Computed values

HSE06+D3 run on (Se2S2)(SO3F)2 in P-1 finished: theoretical band gap = 2.30 eV
HSE run on NaPO2F2 in C2/c finished: theoretical band gap = 7.46 eV
HSE run on potassium tantalum telluride KTaTe2 in P63/mmc finished: theoretical band gap = 1.01 eV
G0W0 with spin-orbit coupling run on lead niobium oxide PbNb2O6 in C2/c finished: theoretical band gap = 4.41 eV
r²SCAN run on zinc tin fluoride ZnSnF6 in R-3 finished: theoretical band gap = 4.65 eV
HSE run on lithium oxide LiO2 in Cccm finished: theoretical band gap = 2.46 eV
r²SCAN+U run on KAgV2Te2O12 in P-3 finished: theoretical band gap = 0.37 eV
HSE run on ruthenium beryllium silicide RuBe4Si in F-43m finished: theoretical band gap = 0.12 eV
r²SCAN run on EuGe2-type BaSi2 finished: theoretical band gap = 0.00 eV; vs lab value: BaSi2 (phase not stated): band gap 1.3 eV (approximate value)
r²SCAN+rVV10 run on CaMg3Ge4As8 in P-4 finished: theoretical band gap = 1.16 eV
HSE run on zinc indium telluride Zn4In2Te5 in I41/amd finished: theoretical band gap = 0.00 eV
HSE run on TiO(NO3)2 in P21/m finished: theoretical band gap = 4.17 eV
r²SCAN run on indium tungsten oxide In6WO12 in R-3 finished: theoretical band gap = 0.44 eV
r²SCAN run on scandium rhenium carbide ScRe2C2 in R-3m finished: theoretical band gap = 0.00 eV
HSE run on (SF3)(BF4) in P23 finished: theoretical band gap = 7.72 eV
HSE run on potassium lead germanide K4PbGe3 in I-4 finished: theoretical band gap = 1.25 eV
HSE run on Zn4SeS3 in R3m finished: theoretical band gap = 2.64 eV
HSE run on Tl2Ta2Si3O12 in P213 finished: theoretical band gap = 5.48 eV
HSE run on Tl2SrSb4Si4O20 in Pc finished: theoretical band gap = 4.52 eV
HSE run on NaLiZn3Ge3P4S4 in P-4 finished: theoretical band gap = 2.41 eV
HSE run on magnesium zirconium nitride MgZr4N6 in C2 finished: theoretical band gap = 1.59 eV
r²SCAN+U run on manganese vanadium oxide MnV5O12 in Pm finished: theoretical band gap = 0.56 eV
HSE run on cesium scandium bromide CsScBr4 in P-1 finished: theoretical band gap = 4.48 eV
r²SCAN+rVV10 run on MgSe in P63/mmc finished: theoretical band gap = 2.66 eV; vs lab value: MgSe (zinc blende, F-43m): band gap 4.05 eV (300 K)